Computed values

Task: estimate the r²SCAN result for Na2Gd2Ti3O10 (I4/mmm).
Answer: O 2p electron count per atom (filled states) 4.9 and O 2p-band center vs. VBM (occupied states) -2.37 eV

Q: What does r²SCAN give for BaAuInGa2 (Imm2)?
A: The electric field gradient Vzz at Ba is 6.76 ×10²¹ V/m², the EFG asymmetry (Ba) is 0.03, the magnitude of e²qQ/h at the Ba site is 38.6 MHz, the highest-frequency Ba NQR line is 19.3 MHz, the electric field gradient Vzz at In is -9.25 ×10²¹ V/m² and the EFG asymmetry (In) is 0.03.